Calculated properties

When Na₄SbSc₃Se₈ [R3̄m] is calculated with r2SCAN, the nearest neighbours (Sc–Se) is 2.74 Å, the nearest neighbours (Sb–Se) is 2.83 Å and the nearest neighbours (Na–Se) is 2.94 Å.
When CuNi₂Sc₂ [Immm] is calculated with r2SCAN, the field gradient Vzz (Sc) is -2.02 ×10²¹ V/m², the field gradient's asymmetry (Sc) is 0.63, the quadrupole coupling size (Sc) is 10.8 MHz, the highest NQR line (Sc) is 2.21 MHz, the field gradient Vzz (Ni) is 6.53 ×10²¹ V/m² and the field gradient's asymmetry (Ni) is 0.24.
When BiSc6Se4 [Cmcm] is calculated with r2SCAN, the states at the Fermi level is 0.71 per eV per atom.
We ran r2SCAN on In₃Mg₃Ni₂Pd [P6̄2m] and found that its unscreened plasma energy of free electrons is 4.86 eV, its least unscreened plasma energy over polarisations is 4.53 eV, its lowest plasmon is 12.08 eV, its plasmonic quality −ε1/ε2 at 633 nm is 0.16, its sunlight absorbed by an opaque piece is 35 % and its daylight through a 10 nm film is 23 %.